Relaxed structures from a DFT study of these cases:
- the reaction Sc(SCH3)* + F* + CH3SH(g) → Sc(SCH3)2* + HF(g) at a top Sc atom (originally bonded to 5 F) on ScF3(100) at its fivefold site
- the reaction Sc(SCH3)2* + F* → Sc vacancy + ScF(SCH3)2(g) at a top Sc atom (originally bonded to 5 F) on ScF3(100) at its fivefold site
- the reaction Sc* + 3 F* → Sc vacancy + ScF3(g) at a top Sc atom (originally bonded to 5 F) on ScF3(100) at its fivefold site
- the reaction Sc* + 3 F* + 2 CH3SH(g) → Sc vacancy + ScF(SCH3)2(g) + 2 HF(g) at a top Sc atom (originally bonded to 5 F) on ScF3(100) at its fivefold site
- the etch reaction ScF3(s) + 2 CH3SH(g) → ScF(SCH3)2(g) + 2 HF(g) of bulk ScF3 (Pm-3m)
- a top Sc atom (originally bonded to 5 F) carrying 1 SCH3 (the surface has 1 F fewer) on ScF3(100) at its fivefold site
- a top Sc atom (originally bonded to 5 F) carrying 2 SCH3 (the surface has 2 F fewer) on ScF3(100) at its fivefold site

They can include metastable forms and reference structures, such as a clean host or a free molecule. Learned potentials proposed many of the starting structures, and made any amorphous part.

A slab (2 C, 88 F, 6 H, 2 S and 30 Sc atoms), relaxed in r2SCAN+rVV10 with the first 35 atoms held:
128
Lattice="12.7155 0 0 0 12.7155 0 0 0 32.5" pbc="T T F"
F 8.837 1.39 6.002
F 1.21 3.934 6.002
F 6.298 6.477 6
F 11.379 9.02 6.001
F 3.749 11.561 6.002
Sc 8.912 1.263 7.825
Sc 1.282 3.806 7.824
Sc 6.368 6.349 7.822
Sc 11.455 8.892 7.823
Sc 3.825 11.435 7.824
F 10.866 0.598 7.906
F 0.639 1.844 7.917
F 3.237 3.141 7.907
F 5.725 4.387 7.915
F 8.323 5.684 7.906
F 10.812 6.931 7.918
F 0.694 8.227 7.903
F 3.183 9.474 7.919
F 5.78 10.771 7.904
F 8.268 12.017 7.918
F 4.487 0.663 8.087
F 6.963 1.904 8.101
F 9.573 3.205 8.089
F 12.049 4.447 8.099
F 1.943 5.748 8.091
F 4.419 6.989 8.096
F 7.029 8.292 8.088
F 9.506 9.533 8.1
F 12.117 10.835 8.087
F 1.877 12.076 8.102
Sc 0.005 0.001 8.293
Sc 5.091 2.544 8.293
Sc 10.177 5.087 8.293
Sc 2.548 7.63 8.292
Sc 7.634 10.173 8.293
F 8.948 1.151 10.005
F 1.302 3.695 9.969
F 6.403 6.182 9.968
F 11.517 8.727 9.963
F 3.918 11.312 9.98
F 12.667 0.193 10.198
F 5.06 2.69 10.207
F 10.136 5.265 10.214
F 2.469 7.774 10.209
F 7.528 10.36 10.199
F 6.953 8.278 11.8
F 9.525 3.197 11.924
Sc 1.27 3.801 11.922
Sc 6.363 6.358 11.916
Sc 11.451 8.891 11.908
F 9.524 9.498 11.945
F 12.091 10.81 11.859
Sc 3.83 11.436 11.931
F 4.448 0.639 11.996
Sc 8.911 1.262 11.99
F 1.886 5.73 11.987
F 4.435 6.957 12.01
F 1.915 12.054 11.958
F 6.975 1.871 12.071
F 3.181 3.196 12.106
F 12.071 4.435 12.056
F 10.825 0.625 12.204
F 0.66 1.897 12.233
F 8.268 5.761 12.202
F 0.634 8.274 12.226
F 3.211 9.528 12.207
Sc 7.633 10.143 12.228
F 8.305 12.04 12.202
Sc 0.011 12.693 12.245
Sc 5.088 2.544 12.263
F 5.755 4.456 12.252
Sc 10.165 5.071 12.283
F 10.834 6.997 12.294
Sc 2.545 7.618 12.268
F 5.734 10.819 12.279
F 11.401 9.281 13.943
F 8.922 1.497 14.013
F 1.304 3.943 13.986
F 6.334 6.622 13.993
F 3.716 11.588 14.005
F 7.623 9.523 14.124
F 4.954 2.474 14.215
F 10.131 4.833 14.237
F 2.605 7.515 14.227
F 0.118 12.483 14.19
F 7.977 11.873 14.975
F 10.743 7.089 15.634
Sc 11.429 8.917 15.823
F 10.652 0.25 15.864
Sc 8.72 0.856 15.908
Sc 1.25 3.803 15.896
Sc 6.354 6.419 15.903
Sc 3.754 11.458 15.917
F 6.907 1.722 16.027
F 0.512 1.952 16.002
F 5.719 4.53 16.066
F 0.541 8.182 16.07
F 3.138 9.58 16.132
Sc 7.621 10.208 16.057
F 5.647 10.749 16.13
F 3.075 3.102 16.237
F 12.159 4.558 16.194
F 8.198 5.745 16.161
F 4.405 0.562 16.335
Sc 5.071 2.538 16.334
Sc 10.201 5.196 16.339
F 1.965 5.629 16.272
F 4.506 7.027 16.295
F 9.552 9.552 16.259
F 1.913 12.075 16.302
Sc 12.633 12.696 16.306
Sc 2.516 7.61 16.363
F 12.131 10.684 16.385
F 6.992 8.269 16.466
S 9.64 2.84 17.251
S 8.068 11.952 17.898
H 7.495 3.754 17.971
F 10.32 5.928 18.032
F 12.518 0.212 18.124
F 5.175 2.7 18.161
F 2.417 7.736 18.187
H 10.303 11.036 18.218
C 8.354 3.305 18.463
C 9.616 11.63 18.814
H 8.022 2.413 18.99
H 10.091 12.578 19.05
H 8.795 4.01 19.164
H 9.367 11.103 19.732

A slab (2 C, 88 F, 6 H, 2 S and 30 Sc atoms), relaxed in r2SCAN+rVV10 with the first 35 atoms held:
128
Lattice="12.7155 0 0 0 12.7155 0 0 0 32.5" pbc="T T F"
F 8.837 1.39 6.002
F 1.21 3.934 6.002
F 6.298 6.477 6
F 11.379 9.02 6.001
F 3.749 11.561 6.002
Sc 8.912 1.263 7.825
Sc 1.282 3.806 7.824
Sc 6.368 6.349 7.822
Sc 11.455 8.892 7.823
Sc 3.825 11.435 7.824
F 10.866 0.598 7.906
F 0.639 1.844 7.917
F 3.237 3.141 7.907
F 5.725 4.387 7.915
F 8.323 5.684 7.906
F 10.812 6.931 7.918
F 0.694 8.227 7.903
F 3.183 9.474 7.919
F 5.78 10.771 7.904
F 8.268 12.017 7.918
F 4.487 0.663 8.087
F 6.963 1.904 8.101
F 9.573 3.205 8.089
F 12.049 4.447 8.099
F 1.943 5.748 8.091
F 4.419 6.989 8.096
F 7.029 8.292 8.088
F 9.506 9.533 8.1
F 12.117 10.835 8.087
F 1.877 12.076 8.102
Sc 0.005 0.001 8.293
Sc 5.091 2.544 8.293
Sc 10.177 5.087 8.293
Sc 2.548 7.63 8.292
Sc 7.634 10.173 8.293
F 8.981 1.19 9.993
F 1.312 3.699 9.98
F 6.438 6.306 9.986
F 11.494 8.803 9.982
F 3.91 11.342 9.979
F 12.649 0.217 10.201
F 4.988 2.545 10.201
F 10.129 5.18 10.211
F 2.492 7.757 10.209
F 7.537 10.258 10.214
F 12.18 10.818 11.84
Sc 1.288 3.807 11.931
F 5.641 4.454 11.935
Sc 3.824 11.443 11.929
Sc 8.921 1.277 11.96
F 9.633 3.166 11.975
F 2.006 5.695 11.998
Sc 6.365 6.345 11.958
Sc 11.46 8.922 11.953
F 1.951 12.179 11.963
F 4.558 0.605 12.1
F 7.027 1.989 12.05
F 12.12 4.541 12.085
F 10.743 7.027 12.112
F 4.49 7.094 12.061
F 7.085 8.247 12.084
F 9.543 9.595 12.061
F 8.199 12.114 12.054
F 0.565 1.943 12.235
Sc 5.102 2.552 12.249
F 3.153 3.084 12.167
F 8.269 5.678 12.19
F 0.61 8.181 12.196
F 3.099 9.575 12.191
F 5.69 10.715 12.223
F 10.794 0.562 12.254
Sc 10.185 5.092 12.251
Sc 2.549 7.628 12.268
Sc 7.634 10.187 12.255
Sc 0.014 12.707 12.25
F 8.819 1.354 14.048
F 1.301 3.93 14.007
F 6.237 5.986 13.978
F 11.501 9.351 13.959
F 3.743 11.549 14.009
F 5.122 2.643 14.22
F 10.097 4.688 14.219
F 2.576 7.516 14.222
F 7.753 10.565 14.23
F 0.17 12.503 14.201
F 10.974 7.017 14.767
F 6.733 8.307 14.794
F 10.795 0.623 15.831
Sc 11.384 8.737 15.837
Sc 1.276 3.806 15.912
Sc 6.398 6.569 15.853
Sc 3.792 11.484 15.916
Sc 8.931 1.293 16.004
Sc 10.352 5.573 16.028
F 8.385 6.069 16.042
F 9.393 9.194 15.991
Sc 7.444 9.729 16.045
F 7.043 1.921 16.141
F 0.589 1.952 16.117
F 12.178 4.659 16.143
F 0.564 8.178 16.072
F 3.117 9.619 16.102
F 4.51 0.617 16.185
F 3.145 3.179 16.208
F 4.511 7.073 16.19
Sc 5.137 2.671 16.324
F 5.862 4.63 16.312
F 1.972 5.633 16.317
Sc 2.532 7.635 16.347
F 11.949 10.646 16.308
F 5.618 10.657 16.256
Sc 12.657 12.616 16.314
F 1.958 12.092 16.352
F 10.849 7.171 17.169
F 6.97 8.12 17.186
S 9.686 3.347 17.318
S 8.359 11.882 17.307
H 6.178 0.11 17.882
F 12.488 0.114 18.125
F 5.196 2.531 18.166
F 2.521 7.766 18.179
H 7.467 3.115 18.324
H 8.007 4.798 18.296
C 7.013 12.405 18.432
C 8.323 3.771 18.463
H 6.689 11.538 19.006
H 7.402 0.435 19.122
H 8.701 3.669 19.477

A slab (2 C, 88 F, 6 H, 2 S and 30 Sc atoms), relaxed in r2SCAN+rVV10 with the first 35 atoms held:
128
Lattice="12.7155 0 0 0 12.7155 0 0 0 32.5" pbc="T T F"
F 8.837 1.39 6.002
F 1.21 3.934 6.002
F 6.298 6.477 6
F 11.379 9.02 6.001
F 3.749 11.561 6.002
Sc 8.912 1.263 7.825
Sc 1.282 3.806 7.824
Sc 6.368 6.349 7.822
Sc 11.455 8.892 7.823
Sc 3.825 11.435 7.824
F 10.866 0.598 7.906
F 0.639 1.844 7.917
F 3.237 3.141 7.907
F 5.725 4.387 7.915
F 8.323 5.684 7.906
F 10.812 6.931 7.918
F 0.694 8.227 7.903
F 3.183 9.474 7.919
F 5.78 10.771 7.904
F 8.268 12.017 7.918
F 4.487 0.663 8.087
F 6.963 1.904 8.101
F 9.573 3.205 8.089
F 12.049 4.447 8.099
F 1.943 5.748 8.091
F 4.419 6.989 8.096
F 7.029 8.292 8.088
F 9.506 9.533 8.1
F 12.117 10.835 8.087
F 1.877 12.076 8.102
Sc 0.005 0.001 8.293
Sc 5.091 2.544 8.293
Sc 10.177 5.087 8.293
Sc 2.548 7.63 8.292
Sc 7.634 10.173 8.293
F 8.99 1.241 10.007
F 1.337 3.723 9.969
F 6.471 6.32 9.979
F 11.553 8.897 9.968
F 3.913 11.34 9.971
F 12.619 0.087 10.209
F 4.992 2.6 10.202
F 10.04 5.105 10.207
F 2.463 7.741 10.211
F 7.527 10.177 10.217
Sc 1.284 3.813 11.92
Sc 6.371 6.362 11.933
F 10.789 7.008 11.868
Sc 11.451 8.896 11.921
Sc 3.827 11.447 11.923
F 1.921 12.102 11.934
Sc 8.918 1.274 11.995
F 7.009 1.958 12.05
F 5.708 4.46 12.014
F 12.088 4.47 12.009
F 1.94 5.721 12.048
F 4.467 7.04 11.998
F 9.547 9.561 12.047
F 8.249 12.083 11.994
F 4.492 0.633 12.074
F 12.108 10.796 12.143
F 10.828 0.627 12.224
F 0.636 1.92 12.15
F 3.171 3.168 12.174
F 9.589 3.195 12.159
Sc 10.191 5.115 12.246
F 0.63 8.247 12.215
F 7.028 8.258 12.219
F 3.163 9.552 12.17
F 5.71 10.782 12.225
Sc 0.02 0 12.264
Sc 5.1 2.555 12.261
F 8.267 5.714 12.262
Sc 2.553 7.634 12.275
Sc 7.643 10.198 12.294
F 8.784 1.112 14.022
F 1.201 3.888 14
F 6.168 6.181 13.983
F 11.311 8.751 14.001
F 3.678 11.538 13.989
F 10.523 5.635 14.145
F 5.077 2.609 14.216
F 2.62 7.546 14.238
F 0.218 12.653 14.213
F 7.755 10.379 14.252
F 9.468 3.516 14.985
F 6.953 8.232 15.707
F 10.932 0.982 15.858
Sc 9.042 1.713 15.922
Sc 1.287 3.83 15.91
Sc 6.331 6.381 15.88
Sc 11.401 8.852 15.917
Sc 3.786 11.485 15.901
F 7.081 2.139 16.072
Sc 10.158 5.067 16.077
F 0.579 8.286 16.115
F 11.974 10.754 16.112
F 4.444 0.628 16.157
F 3.161 3.267 16.164
F 12.092 4.421 16.246
F 8.254 5.815 16.175
F 9.527 9.392 16.227
F 3.19 9.599 16.152
F 5.664 10.875 16.157
Sc 12.677 0.009 16.317
F 0.74 1.959 16.269
F 5.728 4.55 16.317
F 1.857 5.696 16.269
F 4.507 7.025 16.321
F 1.939 12.069 16.349
Sc 5.119 2.583 16.352
Sc 2.537 7.657 16.378
Sc 7.584 10.102 16.367
F 10.844 6.98 16.499
S 8.573 12.312 17.281
S 9.506 3.395 17.919
H 6.297 0.137 17.979
H 11.823 2.664 18.114
F 7.237 9.492 18.075
F 12.473 12.709 18.141
F 5.072 2.463 18.185
F 2.428 7.724 18.205
C 7.256 0.022 18.477
C 10.983 2.776 18.794
H 7.51 0.961 18.965
H 10.753 1.801 19.217
H 7.201 11.935 19.209
H 11.234 3.475 19.59

A slab (2 C, 88 F, 6 H, 2 S and 30 Sc atoms), relaxed in r2SCAN+rVV10 with the first 35 atoms held:
128
Lattice="12.7155 0 0 0 12.7155 0 0 0 32.5" pbc="T T F"
F 8.837 1.39 6.002
F 1.21 3.934 6.002
F 6.298 6.477 6
F 11.379 9.02 6.001
F 3.749 11.561 6.002
Sc 8.912 1.263 7.825
Sc 1.282 3.806 7.824
Sc 6.368 6.349 7.822
Sc 11.455 8.892 7.823
Sc 3.825 11.435 7.824
F 10.866 0.598 7.906
F 0.639 1.844 7.917
F 3.237 3.141 7.907
F 5.725 4.387 7.915
F 8.323 5.684 7.906
F 10.812 6.931 7.918
F 0.694 8.227 7.903
F 3.183 9.474 7.919
F 5.78 10.771 7.904
F 8.268 12.017 7.918
F 4.487 0.663 8.087
F 6.963 1.904 8.101
F 9.573 3.205 8.089
F 12.049 4.447 8.099
F 1.943 5.748 8.091
F 4.419 6.989 8.096
F 7.029 8.292 8.088
F 9.506 9.533 8.1
F 12.117 10.835 8.087
F 1.877 12.076 8.102
Sc 0.005 0.001 8.293
Sc 5.091 2.544 8.293
Sc 10.177 5.087 8.293
Sc 2.548 7.63 8.292
Sc 7.634 10.173 8.293
F 8.985 1.135 10.016
F 1.334 3.708 9.987
F 6.425 6.205 9.978
F 11.52 8.767 9.968
F 3.922 11.348 9.972
F 12.626 0.137 10.206
F 5.039 2.688 10.204
F 10.026 5.272 10.198
F 2.469 7.74 10.207
F 7.559 10.36 10.201
F 12.04 4.428 11.82
F 6.969 1.864 11.929
Sc 6.38 6.357 11.928
F 6.98 8.279 11.876
Sc 11.458 8.878 11.918
Sc 3.825 11.437 11.922
Sc 8.902 1.266 11.998
F 9.517 3.191 11.966
Sc 1.253 3.806 11.962
F 4.458 6.968 12.009
F 9.531 9.5 11.988
F 12.062 10.801 11.98
F 1.907 12.041 11.954
F 4.426 0.649 12.072
F 3.183 3.179 12.109
F 1.913 5.722 12.06
F 3.225 9.526 12.141
F 0.679 1.878 12.214
Sc 5.095 2.549 12.24
F 5.743 4.463 12.245
Sc 10.186 5.064 12.248
F 8.273 5.745 12.245
F 10.846 6.978 12.206
F 0.651 8.28 12.21
Sc 7.639 10.159 12.229
F 5.739 10.836 12.222
F 10.82 0.641 12.273
Sc 2.561 7.618 12.264
F 8.315 12.049 12.258
Sc 0.008 12.696 12.257
F 8.803 1.531 14.035
F 0.828 4.014 13.96
F 6.347 6.615 14.016
F 11.367 9.008 13.988
F 3.739 11.497 14
F 5.436 2.423 14.2
F 10.27 4.931 14.215
F 2.665 7.601 14.218
F 7.605 9.764 14.175
F 0.174 12.464 14.198
F 3.134 3.403 14.758
F 7.921 12.118 15.184
Sc 1.417 3.776 15.842
F 10.775 0.458 15.913
Sc 6.419 6.478 15.926
Sc 11.439 8.84 15.892
Sc 3.797 11.503 15.912
F 4.134 0.777 16.001
Sc 8.871 1.049 15.977
F 0.778 1.862 15.966
Sc 4.607 2.799 16.012
F 8.217 5.663 16.115
F 0.602 8.232 16.076
F 3.24 9.609 16.13
Sc 7.675 10.345 16.138
F 5.526 4.65 16.152
F 2.007 5.675 16.155
F 10.822 6.964 16.156
F 9.549 9.509 16.188
F 9.578 2.956 16.282
F 12.229 4.353 16.347
Sc 10.246 4.918 16.333
F 4.58 7.128 16.308
Sc 2.575 7.64 16.343
F 12.083 10.683 16.302
F 5.691 10.923 16.301
Sc 0.015 12.688 16.297
F 1.947 11.964 16.406
F 7.045 8.341 16.454
S 6.695 1.844 17.163
F 2.99 3.219 17.156
S 8.488 11.885 18.006
F 12.538 0.185 18.117
H 7.866 3.779 18.08
F 10.027 5.079 18.152
F 2.473 7.73 18.174
H 10.844 11.393 18.38
C 7.305 2.941 18.485
H 9.799 9.999 18.786
C 9.907 11.082 18.829
H 7.953 2.355 19.137
H 6.458 3.298 19.067
H 9.9 11.391 19.872

A molecule (2 C, 1 F, 6 H, 2 S and 1 Sc atoms), relaxed in r2SCAN+rVV10:
12
pbc="F F F"
Sc -0.384 0.862 0.665
F 0.06 1.478 2.334
S 0.863 -1.033 -0.102
C 1.971 -1.325 1.327
H 3.002 -1.235 0.991
H 1.803 -2.334 1.697
H 1.798 -0.616 2.136
S -2.054 1.995 -0.589
C -1.803 0.749 -1.904
H -1.468 1.242 -2.814
H -1.05 -0.011 -1.649
H -2.738 0.226 -2.092

A molecule (2 C, 1 F, 6 H, 2 S and 1 Sc atoms), relaxed in r2SCAN+rVV10:
12
pbc="F F F"
Sc 1.811 -0.089 -0.276
F 3.631 0.127 -0.204
S 0.792 -2.24 -0.181
C -0.132 -1.345 1.115
H 0.133 -0.266 1.221
H 0.041 -1.805 2.085
H -1.198 -1.336 0.895
S 0.581 1.902 -0.755
C -1.149 1.337 -0.941
H -1.573 1.833 -1.812
H -1.218 0.26 -1.089
H -1.72 1.622 -0.059
